r2SCAN meta-GGA predicts that a (110) surface slab of La$_{3}$AuZn$_{2}$ (thickness of about 8 Å, with substitution of the outermost Au by Ag) has a work function of 3.1 eV.

rev-vdW-DF2 predicts that the SrMgPd$_{4}$Sn$_{2}$(11$\bar{2}$0) surface (space group R$\bar{3}$m) (t$_{film}$ = 6.8 Å) (remark: doubtful: it includes the strain energy of another functional's geometry) has an E$_{surf}$ of 1.0 J m-2.

r2SCAN meta-GGA gives ordered Ta$_{0.5}$Nb$_{1.5}$CN (space group P$\bar{6}$m2) a unit cell dimension a of 3.032 Å, a c-axis lattice parameter of 10.95 Å, a density of 9.746 g/cm3, an average nearest-neighbor distance ⟨d$_{NN}$⟩ of 2.197 Å and a shortest interatomic distance of 2.183 Å.

HSE06 hybrid DFT gives an indium atom occupying an aluminum lattice site (site 2 of 3) in MoAl$_{5}$ (space group P6$_{3}$22) (1 out of 30) an electronic density of states near the Fermi level (within about 0.4 eV) of 0.152 states/eV per atom.

MS0 gives a (101) film of WSi (about 11 Å thick) an electronic density of states near the Fermi level (within about 0.2 eV) of 0.334 states/eV per atom.

r2SCAN meta-GGA predicts that a copper atom occupying a germanium lattice site in gamma-magnesium orthogermanate (Cu doping level: 12.5%) has a total magnetic moment per cell of 3 μB and a highest spin magnetic moment among all atomic sites of 1.104 μB.

DFT (PBEsol) predicts that a manganese atom occupying a rhodium lattice site in RhIrAl$_{4}$ (space group P4/mmm) (1 out of 4) has an electronic density of states near the Fermi level (within about 0.4 eV) of 0.375 states/eV per atom, a spin polarisation near the Fermi level of -3.07 %, a total magnetic moment per cell of 0.647 μB and a highest spin magnetic moment among all atomic sites of 0.692 μB.

DFT (PBEsol) predicts that TiNb$_{2}$Mo$_{3}$ (space group Amm2) has a bulk modulus B of 212 GPa.